First-principles data

Yb3Pt4 (R-3) by DFT (PBEsol) → density of states within about 0.4 eV of the Fermi level 6.564 states/eV per atom
Sc8C3Se3O (R-3m) by r2SCAN meta-GGA → density of states within about 0.4 eV of the Fermi level 0.360 states/eV per atom
Ti3MoRuCo (P4mm), neutral vacant Ti site (next to 4 Co, 4 Ru and 6 Ti), 24-atom cell by r2SCAN meta-GGA → density of states within about 0.4 eV of the Fermi level 0.812 states/eV per atom, spin polarisation near the Fermi level -0.95 %, net spin moment of the cell 1.928 μB, largest spin moment on one atom 1.171 μB
Pt3Cu (Cmmm), neutral vacant Pt site (next to 4 Cu and 8 Pt), 32-atom cell by OFR2 → density of states within about 0.4 eV of the Fermi level 1.005 states/eV per atom
MnPd5S (P4/mmm), Co incorporated on the Mn sublattice, 1 in 4 by optPBE-vdW → density of states within about 0.4 eV of the Fermi level 0.567 states/eV per atom, spin polarisation near the Fermi level -8.56 %, net spin moment of the cell 17.28 μB, largest spin moment on one atom 4.057 μB
Sc5Sb3S (P-31m), N incorporated on the S sublattice, 1 in 6 by optB88-vdW → density of states within about 0.4 eV of the Fermi level 0.749 states/eV per atom
Y8BTe4Se3 (R-3m), S incorporated on the Te sublattice (site 1 of 2), 1 in 8 by DFT (PBEsol) → density of states within about 0.4 eV of the Fermi level 0.353 states/eV per atom
K2NaZnF6 (I4/m), Al incorporated on the Zn sublattice, 1 in 4 by DFT-LDA → density of states within about 0.4 eV of the Fermi level 0.533 states/eV per atom
InGeGaTe3 (P3m1), neutral vacant Te site (next to 3 Ga and 3 Ge), 24-atom cell by r2SCAN meta-GGA → density of states within about 0.4 eV of the Fermi level 0.357 states/eV per atom
NbPtPd4 (Cmmm), neutral Pt on the Nb site, 36-atom cell by r2SCAN meta-GGA (remark: doubtful: the average over energy may be far from the value at the Fermi level itself, and can even change the other way) → density of states within about 0.4 eV of the Fermi level 0.702 states/eV per atom
WMoRu5Co (Amm2), Ga incorporated on the Co sublattice, 1 in 4 by r2SCAN meta-GGA → density of states within about 0.4 eV of the Fermi level 0.781 states/eV per atom
Sc4Si3 (I-43d) by rSCAN → density of states within about 0.4 eV of the Fermi level 0.463 states/eV per atom
MoPt2Si3 (Pmc21), neutral Pt vacancy (10-fold site), 24-atom cell by r2SCAN meta-GGA → density of states within about 0.4 eV of the Fermi level 0.250 states/eV per atom
Fe4RuSi7 (I4/mmm), close pair by HLE17 → density of states within about 0.4 eV of the Fermi level 0.542 states/eV per atom
NbWRh2Ni4 (Cmmm) by DFT (PBEsol) → density of states within about 0.4 eV of the Fermi level 0.926 states/eV per atom, energy of mixing from WRhNi2 and NbRhNi2 in the P4/mmm structure 6.404 meV/atom
PtPdSi2 (P2_1/m), Al incorporated on the Si sublattice (site 1 of 2), under -2% of biaxial strain in the (100) plane (on the ordered crystal's own axes), 25% Al by DFT-LDA → density of states within about 0.4 eV of the Fermi level 0.219 states/eV per atom